Calculated properties

formula  symmetry  case  theory  remark  result
Si(100)-(2×1):OH,H with one OH and one H per dimer and the OH groups aligned along one side of the row  -  reaction O-H* + Sn(NMe2)4 → O-Sn(NMe2)3* + HNMe2 (first ligand exchange), surface cell area 1.18 nm²  transition-state theory on ωB97M-V//r2SCAN+rVV10  r2SCAN+rVV10 missed its lab check on barriers; a lower path may exist  log10[k(100 °C)/s⁻¹], starting from the adsorbed state 11.8; log10[k(200 °C)/s⁻¹], starting from the adsorbed state 12.1
clean (110)-oriented InAs surface  -  C atom (in C2H5; bonded to 2 H and C, and to In of the surface) of the adsorbed product of the step ZnEt2 → ZnEt* + Et*, adsorbed at a surface density of 0.64 × 10¹⁴ per cm²  PBEsol ΔSCF on r2SCAN+rVV10 geometries  its lab check passed, but had no case like this; the product may have lower forms  C 1s core ionization energy (relative to the vacuum level of the surface with no adsorbate, calibrated using one experimental peak) 288.10 eV
Y  P6_3/mmc  cleavage fracture on (10-11) planes, cut across the 2.32 Å interlayer gap  r2SCAN+rVV10 on r2SCAN geometries  not checked against measurements  relaxed W_sep (1×1 cell, total for the two surfaces) 2.33 J m⁻²; rigid decohesion energy (sum over both surfaces, no relaxation) 2.40 J m⁻²; σ_max of the rigid traction–separation curve (estimated at the r²SCAN peak position) 9.23 GPa
hydroxylated cubic bixbyite In2O3(111) (3.4 bridging OH/nm²)  -  surface In atom (bonded to 5 O, and to N of the adsorbate; 1.6 Å below the adsorbate-free surface's top heavy atom) beside reacted Hf(NMe2)4 (turned into C8H25HfN4 (with H from the slab, on In and O)), adsorbed at a surface density of 0.56 × 10¹⁴ per cm²  r2SCAN ΔSCF on r2SCAN+rVV10 geometries  its lab check passed, but had no case like this; other products may be lower  ΔBE(In 3d5/2) vs. the substrate peak 0.20 eV; ΔBE_initial(In 3d5/2) vs. substrate peak 0.28 eV; final-state component of the In 3d5/2 CLS (referenced to the substrate line) -0.08 eV
gaseous Co(SiH3)  -  name: (silyl)cobalt  binary-encounter-Bethe (BEB) theory on G0W0 levels//ωB97X-D3(BJ)  not checked against measurements  maximum total electron-impact ionization cross section 9.18 Å²; electron ionization (EI) cross-section peak energy 76 eV
bimolecular gas-phase exchange VCl4 + Al(C2H5)3 → V(C2H5)Cl3 + Al(C2H5)2Cl  -  -  transition-state theory with Eckart tunneling on PBE0-D3(BJ)//ωB97X-D3(BJ)  not checked against measurements; part of the path wasn't followed, so the barrier may be higher; overstated, as the saddle lies below the reactants  log10(k_∞/cm³ molecule⁻¹ s⁻¹) at 100 °C -12.4; log10(k_∞/cm³ molecule⁻¹ s⁻¹) at 200 °C -13.0; log10(k_∞/cm³ molecule⁻¹ s⁻¹) at 300 °C -13.4; log10(k_∞/cm³ molecule⁻¹ s⁻¹) at 400 °C -13.6
α-Ga2O3 (R-3c) containing 2.6×10²¹ cm⁻³ substitutional Hf on Ga sites (6.25% site fraction)  -  periodic neutral impurities, r2SCAN lattice of the undoped host, spin-orbit coupling neglected  HSE06 on r2SCAN geometries  not checked against measurements  center of gravity of the hafnium d level in the conduction band referenced to the valence band maximum 7.46 eV; Hf d-band minimum in the conduction band (relative to E_V) 7.26 eV; maximum energy of the Hf d band within the conduction band (VBM = 0) 7.70 eV; fractional occupancy f of the Hf d resonance in the conduction band 0.0 %; percentage hafnium character of the resonant Hf d level in the conduction band 60 %
a-InZnO (In:Zn = 2:1)  -  Zn atom (neighbours O at 1.83, 1.84 and 1.93 Å; nearest metal Zn at 3.13 Å; 2.41 Å from the defect) at an O vacancy (charge +2; the missing O was bonded to 1 In and 3 Zn; nearest metals Zn at 1.9 Å, Zn at 2.3 Å, Zn at 2.4 Å, In at 2.5 Å and In at 3.3 Å)  r2SCAN meta-GGA  such values missed their lab check; a learned potential made the glass  QCC C_Q for Zn-67 60.0 MHz; quadrupole asymmetry parameter η 0.38
gas-phase dissociative electron attachment e⁻ + CrCp(NH2) → Cr(NH2) + Cp⁻  -  -  CCSD(T)//ωB97X-D3(BJ)  not checked against measurements  0 K thermochemical limit for the reaction 2.00 eV
one Ne atom on free-standing graphene with a four-atom hole (one C and its three neighbours)  -  -  r2SCAN+rVV10  -  zero-point contribution to the permeation TS energy with respect to the isolated gas-phase species 0.050 eV
a single Co adatom on Al(111) with Mg in a quarter of its top layer  -  -  r2SCAN+rVV10  the adatom is metastable, as it's lower once it enters or rearranges the surface; functionals disagree on its spin; the added element's arrangement is assumed  energy change upon incorporation by exchange with a surface atom -1.197 eV
adsorbate-free Cu(110) surface  -  ordered monolayer of the thiol C8H18S (R-SH → RS* + ½ H2, R = octyl), molecular coverage 5.58 nm⁻², 1 per periodic cell  r2SCAN+rVV10 on rev-vdW-DF2 geometries  not checked against measurements; without the metal adatoms that real thiolates bind; a thicker slab binds a little more weakly  energy of reaction per attached molecule starting from the unfunctionalised substrate and the gas (negative if downhill) -2.33 eV
α-AlF3(01-12) at the hexacoordinated surface site  -  reaction AlI2* + F* + HI(g) → AlI3* + HF(g) at a top Al atom (originally bonded to 6 F), surface unit cell of 1.92 nm²  RPBE//r2SCAN+rVV10  not checked against measurements; a state may be metastable  reaction energy of the ligand's uptake 1.55 eV
freestanding (111) film of cubic-phase CeO2 (fluorite, space group Fm-3m) with a thickness of 5 cation layers  -  F substituted for O at 2 F per O, 3 O replaced per 51 Å² on each face  r2SCAN+rVV10  not checked against measurements  ⟨q_Bader⟩ of cations in cation layer 1 (surface layer = 1, average of both faces) 2.48 e; ⟨q_Bader⟩ of cations in cation layer 2 (surface layer = 1, average of both faces) 2.39 e; ⟨q_Bader⟩ of cations in cation layer 3 (surface layer = 1, average of both faces) 2.39 e
a free-standing (10-10) film of 6 cation layers cut from wurtzite (P63mc) AlN  -  3×2 cell, bare, doped with 1 Ga for Al per 92 Å² cell, dopants in the second cation layer  one-shot HSE06 on r2SCAN+rVV10 orbitals and geometries  not checked against measurements  solution energy (taking up wurtzite GaN and giving off wurtzite AlN) 0.012 eV per Ga
β-Si3N4(10-10) with 4.5 NH2 and 4.5 NH per nm²  -  surface N atom (bonded to 2 H and Si, and to Al of the adsorbate; donating 2 H bonds to N; 0.1 Å above the adsorbate-free surface's top heavy atom) beside intact adsorbed AlMe2Cl, coverage 0.76 per nm²  PBEsol ΔSCF on r2SCAN+rVV10 geometries  its lab check passed, but had no case like this  N 1s core ionization energy (relative to the vacuum level of the surface with no adsorbate, calibrated using one experimental peak) 403.02 eV; ΔBE(N 1s) vs. the substrate peak 1.54 eV
Fe cluster (n = 3) deposited on α-cristobalite SiO2(101) with 4.9 Q³ (single) silanols per nm²  -  lowest-energy structure found, unreacted with the surface  r2SCAN+rVV10  this method missed its lab check; may include a change of the surface itself; rests on an intact structure that is metastable against reacting with the surface  E_detach (one atom to an isolated adatom) 1.99 eV
amorphous 1:4:1 indium-gallium-zinc oxide  -  O atom (bonded to 1 In and 3 Ga at 1.86 to 2.51 Å), defect-free quenched configuration #3  LAK on r2SCAN geometries  such values missed their lab check; a learned potential made the glass; the sign means little, as η is near 1  electric quadrupole coupling constant C_Q of the O-17 nucleus 2.53 MHz
thermal Ru ALD (precursor: Ru(acac)2(CO)2, reactant: H2O, substrate: Ru(0001))  -  doses: 10 Pa for 2 s then 100 Pa for 10 s, with 5 s purges, acac: acetylacetonate  a mean-field microkinetic model on rev-vdW-DF2 (worse than guessing on published processes)  this model missed its lab check; the model has no sink for the precursor's carbon, so any that stays limits growth; self-limited growth  net number of Ru atoms deposited per unit area per cycle at 300 °C 2.4 atoms/nm²; net number of Ru atoms deposited per unit area per cycle at 400 °C 2.9 atoms/nm²
the transition state of the gas-phase ligand exchange SiH(OCH3)3 + BH3 → SiH2(OCH3)2 + BH2OCH3  -  singlet path  ωB97X-D3(BJ)  -  r(B–O) for the bond being formed 1.45 Å; B–O Mayer bond order (forming bond) 0.88
one Mo adatom on 0.25 ML C/Ir(111)  -  -  RPBE  the same calculation in r2SCAN+rVV10 missed its lab check on metal adatoms; the added element's arrangement is assumed  adsorption energy relative to the free atom (negative = bound) -6.291 eV
monoclinic O2Zr  P2_1/c  Nb_Zr-O_i pair, charge -2, spin 1/2, about C1 symmetry, nucleus: O with 1 Nb at 2.09 Å, 2 Zr at 2.09 to 2.17 Å and 2 O at 2.32 to 2.37 Å, part of the defect, 2.09 Å from the atom with the most spin  PBEsol on HSE06 geometries  -  isotropic hyperfine interaction with the oxygen-17 nucleus -0.91 MHz; anisotropic part b of the ¹⁷O hyperfine interaction (A∥ = a_iso + 2b) -4.61 MHz; electric quadrupole interaction constant eQV_zz/h of O-17 1.79 MHz; spin density integrated over the atom's Voronoi cell 0.032 electrons
nickel silicide Ni2Si  Pnma  structure type Co2Si, b < a < c, shear plane (010), shear direction [001], all other σ_ij = 0  DFT (PBEsol)  the same calculation in r2SCAN missed its lab check  ideal shear strength (ISS) taken as the first peak in true stress 6.20 GPa
initially bare tetragonal SrTiO3(001), SrO-ended, after replacing 5.0 O per nm² by S  -  1.21 nm² cell  r2SCAN+rVV10  from a provisional projection  average S–Ti ICOHP of added S atoms bonded to 4 Sr and 1 Ti -2.62 eV; mean S–Ti BO from ICOBI for added S bound to 4 Sr and 1 Ti 0.58; S–Sr ICOHP averaged over added S coordinated to 4 Sr and 1 Ti -1.13 eV; mean S–Sr BO from ICOBI for added S bound to 4 Sr and 1 Ti 0.17
cadmium selenide CdSe  P6_3mc  cleavage fracture on (10-10) planes, wurtzite, cleaved across the 2.50 Å interlayer spacing, mixed Cd/Se termination on both faces  r2SCAN meta-GGA  -  unrelaxed separation energy at an opening displacement of 1.05 Å 0.698 J m⁻²; unrelaxed separation energy at an opening displacement of 1.4 Å 0.870 J m⁻²; unrelaxed separation energy at an opening displacement of 1.9 Å 1.017 J m⁻²; unrelaxed separation energy at an opening displacement of 2.6 Å 1.113 J m⁻²; unrelaxed separation energy at an opening displacement of 3.6 Å 1.157 J m⁻²; rigid separation energy in the large-separation limit 1.176 J m⁻²
a-InZnO (In:Zn = 1:2)  -  Zn atom (bonded to 4 O at 1.97 to 2.00 Å), defect-free quenched configuration #5  r2SCAN with semicore states  such values missed their lab check; a learned potential made the glass  QCC C_Q for Zn-67 17.3 MHz
gas-phase dissociative electron attachment e⁻ + CuCl(C2Me2) → Cu(C2Me2) + Cl⁻  -  C2Me2: 2-butyne  CCSD(T)//ωB97X-D3(BJ)  not checked against measurements  0 K thermochemical limit for the reaction 1.64 eV
Al/Mo-substituted TiO2 with the α-PbO2 crystal structure (2 Ti-site Al and 1 Ti-site Mo per 16 f.u.)  -  most favorable arrangement found, no external stress  r2SCAN+rVV10  this method missed its lab check; these methods wrongly put other TiO2 phases below rutile; the α-PbO2-type cell's phonons weren't tested  energy with the rutile phase taken as zero -15.2 meV per formula unit
w-AlN  -  point defect Zr_Al, charge -1, spin 1, about C3v symmetry, nucleus: Al with 4 N at 1.85 to 1.92 Å, 3.35 Å from the atom with the most spin, mean of 3 alike  PBEsol on HSE06 geometries  the isotropic part lacks core polarization  a_iso(²⁷Al) 4.67 MHz; ²⁷Al anisotropic hyperfine constant b (A∥ = a + 2b) 0.26 MHz
C vacancy near the SiO2/4H-SiC(11-20) interface  -  distance to interface 1: 0.7 Å, within 4H-SiC, site coordination: 4 Si  TASK  one site in one model; the defect moves or rebonds away from this site; includes a wider rearrangement of the stack; not converged with the cell's size; the same calculation in HSE06 missed its lab check  U_eff (q = +1) -0.60 eV
vanadium aluminum carbide V2AlC  P6_3/mmc  vacancy-mediated Ca diffusion, replacing aluminum, with an aluminum-site vacancy as its partner  r2SCAN meta-GGA  this method missed its lab check; an upper bound  E_a for diffusion at constant c_v 0.61 eV
[TiCl(OH)3(H2O)2](aq) + e⁻ ⇌ [TiCl(OH)3(H2O)2]⁻(aq)  -  -  r2SCAN-D4/SMD//B3LYP-D4 with no outer waters and a literature proton hydration energy  the same calculation in ωB97M-V/SMD missed its lab check; the method's mean absolute error on like measurements is 0.26 V  standard reduction potential on the SHE scale -1.38 V